First-principles data

When In2SnSi3O11 in P1 is calculated with r²SCAN+D3(BJ), the crystal density is 4.279 g/cc, the average nearest-neighbor distance is 1.749 Å, the length of lattice vector a is 5.345 Å, the b is 5.346 Å, the cell length c is 9.245 Å and the average distance from the In site to its 5 nearest neighbors is 2.106 Å.

When Zr2Cr2CN3 in Imm2 (spins ferromagnetic) is calculated with vdW-DF-C09 (remark: doubtful: it includes the strain energy of another functional's geometry), the heat of formation is -1.09 eV per atom.

When Mg2ZrTaN4 in Imma (Imma configuration, 62% heteroatomic pairs) is calculated with DFT-r2SCAN, the heat of formation is -1.41 eV per atom.

When δ-WC (uniaxial strain ε = +3% along [11-20]) is calculated with DFT-r2SCAN, the average Poisson strain is -0.655 %.

When a freestanding sheet of SnS2 is calculated with DFT (LDA), the conduction band minimum below the vacuum level is 5.52 eV.

When Al2SSe2 in I4_1md (2 GPa) is calculated with WC, the calculated VBM–CBM gap is 2.41 eV.

We ran vdW-DF-C09 on CCl3F3Si in C2/m and found that its hole effective mass (harmonic mean over directions) is 3.089 m₀.

We ran DFT-PBEsol on Rh2CoAl3 in P4/mmm and found that its calculated VBM–CBM gap is 0.00 eV.

We ran MACE-MPA-0 (machine-learned potential) on TiAuIn2 in P4/mmm and found that its GH is 36.43 GPa, its modulus of elasticity (Hill average) is 96.15 GPa, its elastic tensor component C11 is 127.0 GPa, its elastic tensor component C12 is 59.09 GPa, its elastic tensor component C13 is 74.47 GPa and its elastic tensor component C33 is 132.9 GPa.

We ran MS2 on B2 VRu in Pm-3m (initialized in the CsCl-type phase) and found that its density of electronic states g(E) within roughly 0.2 eV on either side of the Fermi level is 1.560 states/eV per atom and its average band velocity magnitude at EF is 3.228 10⁵ m/s.

We ran v2-sregTM on In12C2P3N in P1 (+2.4% (001) biaxial strain) and found that its density of electronic states g(E) within roughly 0.4 eV on either side of the Fermi level is 0.267 states/eV per atom.

When TaCoIrAl5 in P2 (P2 order) is calculated with r²SCAN+rVV10, the heat of formation is -0.35 eV per atom.

When MnRu2Co in I4/mmm (fixed MnFe2Co cell) is calculated with DFT-PBEsol, the average band velocity magnitude at EF is 4.422 10⁵ m/s and the spin polarization near EF is -1.77 %.

We ran vdW-DF2 on RhPd4Zn5 in P4/mmm and found that its volume is 15.8 A^3/atom.

We ran rVV10 on C5H3At2N in Fmm2 and found that its calculated lowest direct band-gap energy E_dir is 2.686 eV.

We ran DFT-r2SCAN on PbCd4Se5 in Imm2 and found that its volume is 30.8 A^3/atom.

We ran HISS on Hf3PO in Cmcm (fixed Hf3PN cell) and found that its density of electronic states g(E) within roughly 0.2 eV on either side of the Fermi level is 0.364 states/eV per atom.

We ran DFT-PBEsol on AuCuBrI in P3m1 and found that its volume is 27.0 A^3/atom.

When Mg2Ti4CN in P-3m1 is calculated with DFT-r2SCAN, the density of electronic states g(E) within roughly 0.2 eV on either side of the Fermi level is 0.598 states/eV per atom.

When Mn3AlB4 in Pmmm (+2% (001) biaxial strain) is calculated with DFT (LDA), the volume is 8.3 A^3/atom.

We ran DFT-r2SCAN on V3Si5C8 in P3m1 and found that its heat of formation is -0.11 eV per atom.

When CaMg5Ga2 in Immm is calculated with DFT-PBEsol, the density of electronic states g(E) within roughly 0.2 eV on either side of the Fermi level is 0.366 states/eV per atom.

When TlSb2 in P6/mmm is calculated with TPSS, the volume is 28.7 A^3/atom.

When Nb2MoWPt2Al10 in Fmm2 (2.5 GPa) is calculated with DFT-r2SCAN, the volume is 15.0 A^3/atom.